Computed values

At the LDA level, CsAuTe2Se(100) surface (C2/c) (d_slab = 9.7 Å) (remark: doubtful: it includes the strain energy of another functional's geometry) shows a surface energy of 0.25 J/m². At the r2SCAN level, V3Rh2(110) surface (I4/mmm) (d_slab = 8.3 Å) shows a surface energy of 2.58 J/m². At the HSEsol level, KZnSb(11-20) surface (P-6m2) (d_slab = 6.7 Å) shows a computed smallest direct gap of 1.245 eV. At the vdW-DF-C09 level, a (100)-oriented film of VZnGa2 (≈9 Å thick, V → Ti substitution at the outermost V sites) shows a work function of 4.13 eV. At the LDA level, CaMg5Cu2(100) surface (Immm) (d_slab = 10.2 Å) (remark: doubtful) shows a density of states within about 0.2 eV of the Fermi level of 0.623 states/eV per atom. At the LDA level, Mg2ZrTi(110) surface (P4mm) (d_slab = 4.2 Å) (remark: doubtful: it includes the strain energy of another functional's geometry) shows a surface energy of 1.31 J/m². According to HSE06, CaCu2Al (R-3m) has a computed band gap of 0.00 eV. According to HSE06, a (010)-oriented film of WIrCo2 (~9 Å thick ({10-10} of the parent hexagonal lattice), outermost Ir replaced by Rh) has a computed band gap of 0.00 eV. At the HISS+SOC level, the (100) surface of SnSi3 (Pmmn) (12.1 Å film, hydrogen-capped) shows a computed band gap of 1.89 eV. At the PBEsol level, Mn10FeNiCo8 (I4/mmm) shows a formation energy of 0.04 eV per atom. According to HISS, CaHOF(100) surface (Pmn21) (d_slab = 10.6 Å) has a computed band gap of 6.62 eV. According to r2SCAN, Be_Sn in ilmenite-type CdSnO3 (1 out of 8) has a lattice constant a of 5.414 Å, a lattice constant c of 15.18 Å, a mean distance from the doped site to its 6 nearest neighbours of 2.314 Å and a change in volume per atom of -1.177 %. According to r2SCAN, Co2AgAl3 (P4/mmm) has a bulk modulus of 148 GPa. According to rVV10, Bi_Hf in HfTe (P4/nmm) (1 out of 16) has a density of states within about 0.4 eV of the Fermi level of 0.594 states/eV per atom. At the rev-vdW-DF2 level, TiNb2Ru3(11-20) surface (P-3m1) (d_slab = 8.8 Å) (remark: doubtful) shows a density of states within about 0.2 eV of the Fermi level of 0.652 states/eV per atom. According to PET-OMat-S (machine-learned potential), V_S^{0} (site 3 of 6) in CdZn3S3Se (P3m1) (48-atom cell, μi = μi(pure element)) has a formation energy of 3.21 eV. According to PBEsol+DMFT, TiCoCu (P4/nmm) has a largest lasting moment of a d shell in the paramagnet of 0.364 μB and a largest instantaneous moment of a d shell of 1.616 μB. According to HSE06, Mg2CdZnTe4 (Amm2) has a computed widest gap near the Fermi level of 2.264 eV and a computed gap between filled and empty levels of 2.264 eV. At the HSE06 level, V_Na^{0} in KNaPdS2 (Cmc21) (50-atom supercell) shows a computed widest gap near the Fermi level of 2.034 eV, a computed gap between filled and empty levels of 0.000 eV, a net spin moment of the cell of 1 μB and a largest spin moment on one atom of 0.172 μB. According to r2SCAN, LaRhGa4Si2 (P4/mmm) has a density of states within about 0.4 eV of the Fermi level of 0.343 states/eV per atom, a shear modulus (Hill average) of 37.25 GPa, a Young's modulus (Hill average) of 99.43 GPa, an elastic constant C11 of 142.8 GPa, an elastic constant C12 of 77.58 GPa and an elastic constant C13 of 78.02 GPa. According to HSE06, the (100) surface of Ta2VRu5 (Pbam) (8.0 Å film) has a work function of 4.09 eV. According to PET-OMat-S (machine-learned potential), Mn2TiSe4(010) surface (Cm) (d_slab = 3.5 Å) has a surface energy of 0.14 J/m². According to PET-MAD-S 1.6 (machine-learned potential), Zr6GaSb2 (P-62m) has a bulk modulus of 104 GPa. At the r2SCAN level, Ag_Pt in Fe6CoPt (I4/mmm) (1 out of 4) shows a density of states within about 0.4 eV of the Fermi level of 0.466 states/eV per atom, a spin polarisation near the Fermi level of -44.42 %, a net spin moment of the cell of 75.29 μB and a largest spin moment on one atom of 2.922 μB. At the PBEsol level, Ge_Rh^{0} (site 1 of 3) in La2Rh4Ge3Si (P-4m2) (40-atom supercell) shows a density of states within about 0.4 eV of the Fermi level of 0.622 states/eV per atom. According to PBEsol, Zn_Mg (13-fold site) in Mg6RhAg (C2/m) (1 out of 24) has a substitution energy of 0.16 eV. At the HSE06 level, Ti2GeO6(001) surface (P42/mnm) (d_slab = 8.8 Å) shows a mean distance to the nearest neighbour of 1.807 Å, a distance between the film's outermost nuclei of 7.439 Å and a shortest distance between two atoms of 1.792 Å. According to PBEsol+SOC, the (001) surface of CeNbO4 (I41/a) (5.6 Å film) has a work function of 3.47 eV. At the SevenNet-0 (machine-learned potential) level, LaIrSbO (P4/nmm) shows a formation energy of -1.82 eV per atom. According to MS0, Al substituting for Si (site 1 of 2) in SiS2 (C2) (1 in 16) has a computed widest gap near the Fermi level of 3.188 eV and a computed gap between filled and empty levels of 0.000 eV. At the HSE06 level, a neutral Ag interstitial in Ag2CuSnSe4 (I-4) (32-atom cell, from the pure elements) (remark: doubtful: it includes the strain energy of another functional's geometry) shows a formation energy of -0.22 eV. At the HSE06 level, B_P (site 1 of 3) in Ta5NbAs3P3 (P3m1) (1 out of 9) shows a density of states within about 0.4 eV of the Fermi level of 0.243 states/eV per atom.